Calculated properties

When 1T-hafnium(IV) sulfide (+1.6% biaxial strain in the (0001) plane) is calculated with DFT (PBE), the calculated max. energy gap near E_F is 1.021 eV and the calculated HOMO-LUMO energy gap ΔE_HL is 1.021 eV. Experiment gives unstrained HfS2 (P-3m1) a band gap of 1.96 eV.

We ran PBE+D3(BJ) on Se substituting for Br in vacancy-ordered double perovskite Cs2SnBr6 (Fm-3m) (16.7% Se) and found that its calculated max. energy gap near E_F is 1.976 eV and its calculated HOMO-LUMO energy gap ΔE_HL is 0.000 eV.